Se3TeZr3 [P6_3/m, #176] was studied in r2SCAN, where its theoretical density equals 5.56 g/cm^3, its cohesive energy equals 5.21 eV/atom and its density of states at the Fermi level equals 0.345 per eV per atom. Within r2SCAN+rVV10, CdNa2O4Sn [Pmn2_1, #31] is found to have a theoretical density of 4.55 g/cm^3, an energy relative to competing phases of 174 meV atom⁻¹ and a cohesive energy of 3.95 eV/atom. Within r2SCAN+rVV10, Bi3Cl7S [P3m1, #156] is found to have a theoretical density of 4.57 g/cm^3, an energy relative to competing phases of 36 meV atom⁻¹ and a cohesive energy of 2.89 eV/atom. Within r2SCAN, BBeY [P-6m2, #187] is found to have a theoretical density of 4.23 g/cm^3, an energy relative to competing phases of 137 meV atom⁻¹, a cohesive energy of 4.95 eV/atom and a density of states at the Fermi level of 0.39 per eV per atom. Within r2SCAN, Fe2InO4 [C2/m, #12] is found to have a theoretical density of 5.84 g/cm^3, an energy relative to competing phases of 43 meV atom⁻¹ and a cohesive energy of 4.94 eV/atom. Within r2SCAN+rVV10, BeSiTh [P6_3/mmc, #194] is found to have a theoretical density of 7.86 g/cm^3, an energy relative to competing phases of -123 meV atom⁻¹, a cohesive energy of 5.71 eV/atom and a density of states at the Fermi level of 0.18 per eV per atom. Within r2SCAN+rVV10, Tl3Te4Br [P4/mmm] is found to have a theoretical density of 7.19 g/cm^3, an energy relative to competing phases of 43 meV atom⁻¹, a cohesive energy of 2.66 eV/atom and a density of states at the Fermi level of 0.23 per eV per atom. Measurements on NiSe (R3m) find a density of 7.23 g/cm³ (mäkinenite). Measurements on NiSe (phase not stated) find a cohesive energy of 728 kJ/mol (heats of formation). nickel monoselenide (NiSe) [R3m, #160] was studied in r2SCAN+rVV10, where its theoretical density equals 7.26 g/cm^3, its cohesive energy equals 4.15 eV/atom and its density of states at the Fermi level equals 0.42 per eV per atom. Measurements on Mg2GeO4 (Pnma) find a density of 4.029 g/cm³ (olivine, single crystal, 298 K). Within r2SCAN, olivine magnesium orthogermanate is found to have a theoretical density of 4.04 g/cm^3, an energy relative to competing phases of 18 meV atom⁻¹ and a cohesive energy of 5.22 eV/atom. Within r2SCAN+rVV10, AsBiGa2 [P-4m2, #115] is found to have a theoretical density of 6.57 g/cm^3, an energy relative to competing phases of 68 meV atom⁻¹, a cohesive energy of 3.07 eV/atom and a density of states at the Fermi level of 0.01 per eV per atom. Within r2SCAN, Al2O6U [P-31m, #162] is found to have a theoretical density of 6.87 g/cm^3, an energy relative to competing phases of 14 meV atom⁻¹ and a cohesive energy of 6.56 eV/atom. Within r2SCAN+rVV10, SSeTh [Pnma, #62] is found to have a theoretical density of 8.03 g/cm^3, an energy relative to competing phases of -67 meV atom⁻¹ and a cohesive energy of 6.29 eV/atom. HgTi [P4/nmm, #129] was studied in PBE, where its theoretical density equals 10.58 g/cm^3, its energy relative to competing phases equals 56 meV atom⁻¹, its cohesive energy equals 2.75 eV/atom and its density of states at the Fermi level equals 0.82 per eV per atom. arsenic(III) oxychloride (AsOCl) [P2_1, #4] was studied in r2SCAN, where its theoretical density equals 2.95 g/cm^3, its energy relative to competing phases equals -11 meV atom⁻¹ and its cohesive energy equals 3.43 eV/atom. thorium nitride bromide (ThNBr) [P4/nmm, #129] was studied in optB86b-vdW, where its theoretical density equals 8.57 g/cm^3 and its energy relative to competing phases equals -310 meV atom⁻¹. Within r2SCAN+rVV10, BaCsSb [P6_3/mmc, #194] is found to have a theoretical density of 5.25 g/cm^3, an energy relative to competing phases of -42 meV atom⁻¹ and a cohesive energy of 2.95 eV/atom.